Task: estimate the DFT-HSE06 result for KNaRuOsO6 [R-3].
Answer: calculated minimum direct band gap 1.09 eV

Task: estimate the HSEsol result for O2F2 [C2].
Answer: calculated minimum direct band gap 6.66 eV, volumetric mass density 1.44 g/cm^3 and ΔE vs. competing phases 35 meV atom⁻¹
Experimentally, O2F2 (solid) has a density of 1.912 g/cm³ (108 K, solid state).

Task: estimate the DFT-HSE06 result for BS [I4/m].
Answer: calculated minimum direct band gap 3.29 eV

Task: estimate the DFT-HSE06 result for YTa2NbO6 [Cm].
Answer: calculated minimum direct band gap 0.68 eV and calculated energy gap including spin-orbit interaction 0.62 eV